According to HSE06 ΔSCF on r2SCAN geometries, amorphous 1:2:1 indium-gallium-zinc oxide (pristine, quenched model 7) (remark: such values missed their lab check; a learned potential made the glass) has a change in mean BE(O 1s) − mean BE(In 3d) vs. crystalline In2O3 of 0.26 eV, a change in the mean core-level separation Eb(O 1s) − Eb(Ga 2p) compared with the β-Ga2O3 crystal of -0.16 eV and a change in mean BE(O 1s) − mean BE(Zn 2p) vs. crystalline ZnO of -0.18 eV. At the HSE level, copper incorporated on the silicon sublattice (CuSi) in zincblende Si0.5Ge0.5 (atomically ordered alloy, net magnetization 1 μB/cell (q = 0), 0 μB/cell (q = -1)) (remark: the spin is unsure; a lower electronic state was found; from an extrapolated curve; such values missed their lab check) shows an E_rel (q = 0, from the q = -1 geometry) of 0.09 eV and a Huang–Rhys factor in charge state 0, starting from the geometry of charge state -1 of 9.4. According to r²SCAN, interstitial hydrogen in amorphous indium magnesium oxide (In:Mg = 5:1) (-1 charge state, OH with O bonded to Mg (2.10 Å) and In×2 (2.16/2.37 Å), d(H···O) = 1.71 Å to the next O) (remark: a learned potential made the glass; this method's wavenumbers just missed their lab check) has an O-H stretching frequency in the harmonic approximation of 3136 cm-1, an oxygen–hydrogen bond length of 0.995 Å and a q_Bader(H) of 0.61 e. At the level of a mean-field microkinetic model on optB88-vdW//rev-vdW-DF2 (worse than guessing on published processes), the three-pulse thermal ALD process for Ti5Si3 with TiCl4 first, SiHCl3 second and H2 third on Si- and Ti-co-terminated Ti5Si3(0001) (doses: 10 Pa for 2 s then 100 Pa for 10 s then 100 Pa for 10 s, with 5 s purges) (remark: this model missed its lab check; some by-products' volatility is assumed; etching; that may be false, as this functional puts deposition too far uphill; the amount may depend on the film's assumed reach) shows a net number of Si atoms deposited per unit area per cycle at 300 °C of -5.6 atoms/nm², a net number of Ti atoms deposited per unit area per cycle at 300 °C of -9.4 atoms/nm², a net number of Si atoms deposited per unit area per cycle at 400 °C of -5.6 atoms/nm² and a net number of Ti atoms deposited per unit area per cycle at 400 °C of -9.4 atoms/nm². According to r2SCAN+rVV10, polar o-Hf0.5Zr0.5O2 with 3.12% of the cations replaced by Ba and 1.56% of the O sites left vacant as compensation (+3% biaxial strain relative to the polar phase's (111) plane, lowest-energy orientation for this phase, one Zr16Hf15BaO63 SQS cell) has an effective coordination number around O of 3.2 and an average bond length lav of O of 2.145 Å. At the harmonic transition-state theory on RPBE//rev-vdW-DF2 level, the reaction CoCp(CO)2* → Co(cyclo[CCHCHCHCH])(CO)2* + H* on Co/Si-terminated CoSi(100) precovered with 20.5 Co per nm² (cell cross-section 1.56 nm^2) (remark: may include the slab's own magnetism; a pose with a barely broken bond is lower; an adsorbate's ring lies on the surface, and has nearly left its metal; an adsorbed state may be short-lived; it may split as it lands; may be too fast, as any rise to the separated fragments isn't counted) shows a decadic logarithm of the forward rate coefficient in s⁻¹ at 200 °C of 3.4, a decadic logarithm of the forward rate coefficient in s⁻¹ at 300 °C of 4.9 and a decadic logarithm of the forward rate coefficient in s⁻¹ at 400 °C of 6.0. According to r2SCAN+rVV10, a gain peak (mostly the antisymmetric deformation of CH3 bonded to S) in the infrared difference spectrum (after less before, reacting groups only, field normal to the surface, 20 cm-1 line width) of the step OH* + MeSO3H → O3SMe* + H2O on hydroxylated m-HfO2(-111) surface (OH coverage: 2.3 nm⁻² terminal, 2.3 nm⁻² bridging) (supercell cross-section 1.3 nm²) (remark: not checked against measurements; the product may have lower forms) has a height-matched single-line IR intensity gained per simulation cell of 1.2 km/mol. At the r2SCAN on r2SCAN+rVV10 geometries level, a C atom (bonded to 3 H and C) of intact adsorbed acetic acid on bare Pt(111) surface (surface concentration Γ = 0.94 nm⁻²) shows a Bader atomic charge q(C) in the electronic ground state of 0.04 e. At the r2SCAN+rVV10 level, the ligand transfer F* + BBr3 → Br* + BFBr2, which hands Br to a top Ga atom (originally bonded to 5 F) on GaF3(01-12) slab at its fivefold-coordinated site (2.01 nm^2 surface supercell) (remark: the saddle may be that of another motion) shows a bromine-gallium distance in the transition-state geometry, for the bond that forms of 2.33 Å, a boron-fluorine distance in the transition-state geometry, for the bond that forms of 1.37 Å, a B-Br separation at the saddle point (bond broken in the reaction) of 3.11 Å, a F-Ga separation at the saddle point (bond broken in the reaction) of 2.08 Å and a lower bound on the imaginary frequency of the first-order saddle point of 18 cm-1. According to GGA-PBEsol, the band of the Si-O stretch of OH bonded to Hf and Si (one mode per cell) at the reacting site before the step O-HfCl3* + tBuOH → O-HfCl2(OtBu)* + HCl (earlier: HfCl4 binds at O-H and loses Cl as HCl) on hydroxylated (101) face of α-cristobalite SiO2 with 4.9 OH nm⁻² present as single silanols (supercell cross-section 1.6 nm²) (remark: such values missed their lab check in r2SCAN+rVV10; less sure, as it couples to atoms that were held) has a vibrational frequency in the harmonic approximation of 809 cm-1. At the LAK on r2SCAN geometries level, an In atom (bonded to 5 O; to 6 O without the defect; 2.34 Å from the defect) at an O vacancy (charge +2; the missing O was bonded to 4 In; nearest metals In at 2.3 Å, In at 2.4 Å, In at 2.6 Å, In at 2.7 Å and Ga at 3.3 Å) in amorphous 3:2:1 indium-gallium-zinc oxide (remark: such values missed their lab check, which had only other elements; a learned potential made the glass; the structure isn't a minimum in HSE06) shows an indium-115 quadrupolar coupling C_Q of 75 MHz. At the DD-RSH-CAM level, Na on Zr's site in ZrSiO4 (I41/amd) shows a charge-state transition level (+/-) referenced to the VBM of 2.03 eV, a charge-state transition level (+/-) under the CBM of 5.97 eV, a charge-state transition level (-/3-) referenced to the VBM of 2.57 eV and a charge-state transition level (-/3-) under the CBM of 5.43 eV. At the optB88-vdW//rev-vdW-DF2 level, Si3H8* dissociation into SiH3SiH2SiH2* and H* on the Si-terminated (112) surface of tetragonal MoSi2 with 14.5 preadsorbed F atoms per nm² (cell cross-section 1.24 nm^2) (remark: the same calculation in rev-vdW-DF2 missed its lab check on clean surfaces' barriers; the layer has a lower arrangement that the search missed; the barrier may be far too high, as the path may not begin at the reactant's lowest pose; the surface itself rearranges; counts from the reactant's rearranged layer; the top may be too high, as its layer is in a higher form than the reactant's; may include a further rebuilding of the surface) shows an apparent activation energy relative to the gas-phase reactant of 0.96 eV and a transition-state energy relative to that on the clean surface, both referenced to the gas phase of 1.21 eV. At the r2SCAN+rVV10 on rescaled r2SCAN geometries level, bromine in an interstitial position (Br(i)) in WN (Pm-3m) (most stable site, Br takes a site of N and pushes that atom out, Br next to 3 W and 7 N, host N/W displaced off the lattice sites, Br taken from Br2 gas) (remark: not checked against measurements; the lowest interstitial has a host atom off its site, which may take a high barrier to reach; in the undisturbed crystal it would dissolve less, bind to vacancies much more strongly and perhaps move faster; the small cell strains the interstitial, raising its energy) shows a solution energy without ZPE correction of 5.09 eV and a ZPE-corrected solution energy (ZPE from r2SCAN) of 5.12 eV. At the DFT-LDA level, a rutile TiO2 supercell (16 formula units) containing 1 interstitial H plus 1 Er substituting for Ti (lowest in energy of the arrangements tried, relaxed to σij = 0, P1 space group, indexed on the ideal rutile cell with a ≤ b) (remark: the same calculation in PBEsol on the r2SCAN+rVV10 structure missed its lab check; the rutile cell can't hold a distortion that may lower it) shows an electronic contribution to the permittivity along a of 6.95, a relative permittivity at optical frequencies for E ∥ b of 6.99 and an electronic (ion-clamped) permittivity along c of 8.16. According to r2SCAN with semicore states, an O atom (bonded to 4 Zn at 1.93 to 2.00 Å) in amorphous ternary oxide containing indium and zinc in a mole ratio of 1 to 2 (pristine, quenched model 6) (remark: such values missed their lab check; a learned potential made the glass) has a NQCC C_Q for ¹⁷O of 2.43 MHz. At the r²SCAN level, Ta-doped Zn2SnO4 (P4122) with 6.25% of the Sn sites substituted (7.7×10²⁰ cm⁻³) (periodically repeated neutral dopants, lattice constants fixed at the undoped r2SCAN values, no SOC) (remark: not checked against measurements) shows a penetration of the Fermi level into the conduction band of the impurity-free host with as many electrons in a uniform positive background of 0.969 eV. According to r²SCAN, an O atom (bonded to 4 In; 3.31 Å from the defect) at interstitial H (charge -1; as a hydroxyl; nearest metals In at 2.4 Å, In at 2.5 Å, In at 2.7 Å, In at 2.9 Å and Ga at 3.2 Å) in amorphous In-Ga-Zn oxide (In:Ga:Zn = 10:1:1) (remark: such values missed their lab check; a learned potential made the glass; it may ionize in a larger cell; metals trap two of the electrons, and in HSE06 such forms are almost never as stable as charge +1; includes a lasting rearrangement of the glass) has a NQCC C_Q for ¹⁷O of 3.99 MHz and a η (EFG) of 0.20. According to r²SCAN, hydrogen interstitial defect in amorphous In-W-Zn oxide of metal composition In:W:Zn = 3:1:2 (+1 charge state, OH with O bonded to Zn×3 (1.92/2.08/2.12 Å), d(H···O) = 1.54 Å to the next O) (remark: a learned potential made the glass; this method's wavenumbers just missed their lab check) has an O-H stretching frequency in the harmonic approximation of 2767 cm-1, an oxygen–hydrogen bond length of 1.012 Å and a q_Bader(H) of 0.63 e. At the r2SCAN+rVV10 level, H2O2 on a fluorinated bixbyite In2O3(111) slab with 3.4 F in bridging sites per nm² (molecular adsorption, coverage 0.56 nm⁻²) shows a shortest O-In bond length between adsorbate and surface of 2.26 Å, a d_min(H···F) for O-H···F hydrogen bonds donated by the adsorbate of 1.58 Å, a largest adsorption-induced change in O-H bond length of 0.034 Å and a largest O-O bond length change upon adsorption of 0.006 Å. At the ωB97M-V/C-PCM//B3LYP-D4 with no outer waters and a literature proton hydration energy level, the [WOF2(OH)(H2O)2]/[WF2(OH)3(H2O)]⁻ redox pair in water (remark: the same calculation in ωB97M-V/SMD missed its lab check) shows an E° vs SHE of -0.85 V. According to HSE06 on r2SCAN geometries, a Zn atom (bonded to 4 O; to 3 O without the defect; 3.66 Å from the defect) at an O vacancy holding two H (charge 0; as two H on metals; the missing O was bonded to 2 Ga and 1 Zn; nearest metals Zn at 1.7 Å, Ga at 2.3 Å, Ga at 2.3 Å, Zn at 3.4 Å and Ga at 3.4 Å) in amorphous ternary oxide containing gallium and zinc in a mole ratio of 1 to 2 (remark: such values missed their lab check; a learned potential made the glass; the sign means little, as η is near 1) has a QCC C_Q for Zn-67 of 31.5 MHz. According to r²SCAN, the (111) surface of ZnTe (F-43m) (21.2 Å slab, with a stepped cut in a cell of 8.65 × 8.65 Å at 60°, on one of the slab's two faces, for the Te atom 0.03 Å below the outermost atom) (remark: may depend on the slab's thickness) has a net Bader charge of -0.51 e and a closest Te-Zn contact of 2.542 Å. According to PBEsol on r2SCAN+rVV10 geometries, the short-circuited Mo(110)/Pca2_1-Hf0.5Zr0.5O2(001)/Mo(110) heterostructure (8 cation planes thick, ordered alloy, bcc Mo strained to fit the film, single domain, polarization counted from cubic fluorite, with In in place of all the outermost cations and 1/2 O removed for each outermost cation at its top interface) (remark: not checked against measurements; an interface reacted; such voltages were far off in lab checks, mostly with the wrong sign) has a (φn^top − φn^bottom)/e at zero displacement field of 1.45 V. According to DD-r2SCAN, Ag on Al's site in α-Al2O3 (R-3c) (net spin 2 μB at charge 0 and 1 μB at charge -1) has a charge-state transition level (0/-) referenced to the VBM of 3.75 eV and a charge-state transition level (0/-) under the CBM of 6.40 eV. According to optB88-vdW//rev-vdW-DF2, HCOOH* → HCO* + OH* on Mo(321) precovered with 10.8 F atoms/nm² (cell cross-section 1.11 nm^2) (remark: the same calculation in rev-vdW-DF2 missed its lab check on clean surfaces' barriers; any barrier to entering the layer is left out) has an apparent activation energy relative to the gas-phase reactant of -0.22 eV. At the r²SCAN level, a Si dangling bond (backed by two O and one Si) with added F near the interface of SiO2 on Si(001) (model 2) (at a depth of 0.9 Å in amorphous SiO2 from interface 1) (remark: one site in one model; the defect moves or rebonds away from this site; the site was built around H, so may be tight; a lower structure may be missing; not checked against measurements) shows a binding energy (positive = bound) relative to interstitial F located 7.2 Å into the Si, with the Fermi level at the Si valence band maximum of 1.98 eV, an Eb (relative to F_i at 7.2 Å depth in Si, EF = EV + Eg/2 of Si, positive if bound) of 2.73 eV and an energy released on capture of an interstitial F atom from 7.2 Å inside the Si (EC − EF = 0 in Si) of 3.00 eV. At the r2SCAN ΔSCF on r2SCAN+rVV10 geometries level, a surface N atom (bonded to 2 Si, and to C of the adsorbate; 0.2 Å below the adsorbate-free surface's top heavy atom) beside intact adsorbed HCOOH on bare β-Si3N4 (0001) surface (surface concentration Γ = 0.67 nm⁻²) (remark: its lab check passed, but had no case like this; the surface is metastable, as it has a lower form; at best metastable, as a reacted form is lower) shows a N 1s core ionization energy (relative to the vacuum level of the surface with no adsorbate, calibrated using one experimental peak) of 403.89 eV, a XPS chemical shift of N 1s from the substrate component of 1.26 eV, an initial-state contribution to the substrate-referenced nitrogen 1s binding-energy shift of 1.23 eV and a final-state (screening) contribution to the N 1s binding energy shift from the substrate line of 0.03 eV. At the ωB97X-D3(BJ) level, an intermediate of the gas-phase ligand exchange Cu(dmap)2 + SiH2I2 → Cu(dmap)I + SiH2IOCH(CH2N(CH3)2)(CH3) (doublet, with both the old and the new bonds; dmap: 1-dimethylamino-2-propoxide) shows a molar entropy at 298 K and 1 bar referenced to the isolated reactants of -192.4 J/(mol K), a Hirshfeld charge of the first reactant fragment of 0.32 e and a net unpaired spin population on the atoms from the first reactant of 0.99. According to harmonic transition-state theory on optB88-vdW//rev-vdW-DF2, the reaction AlCl3* → AlCl2* + Cl* on Al/Sc-terminated Al3Sc(111) precovered with 2.5 acac per nm² (2.03 nm² cell, acac: acetylacetonate) (remark: the same calculation in rev-vdW-DF2 missed its lab check on clean surfaces' barriers; the layer rearranges into a higher form than its reference, and a lower one may exist; the barrier may be too high, as the path starts above the reactants' lowest state; may be too fast, as any rise to the separated fragments isn't counted) has a decadic logarithm of the forward rate coefficient in s⁻¹ at 200 °C of 5.6, a decadic logarithm of the forward rate coefficient in s⁻¹ at 300 °C of 6.8 and a decadic logarithm of the forward rate coefficient in s⁻¹ at 400 °C of 7.6. According to rev-vdW-DF2, the In_Si defect 5.0 Å beneath the Si/Ti-terminated (210) surface of TiSi (axes b < c < a) (remark: this method missed its lab check on pure metals) has an E_form(In_Si) with respect to InH3(g) − 3/2 H2(g) and solid Si of 0.16 eV. At the ωB97M-V/SMD//B3LYP-D4 level, the second intermediate state on the reaction path for Al–As bond rupture by HF in water-solvated Al(OH)2(H2O)-AsH2 (cluster model for AlAs) (3 further explicit waters, etchant at 1 mol/L, a path on which the metal first binds the new group; at this point: with the bond whole and a new group other than water on the metal) shows a Wiberg bond order between the central Al and the leaving As of 0.47, an intrinsic atomic orbital (IAO) charge on the Al center of 1.42 e, an IAO partial charge of the leaving arsenic atom of 0.28 e and an Al-F Wiberg bond order (new bond) of 0.48.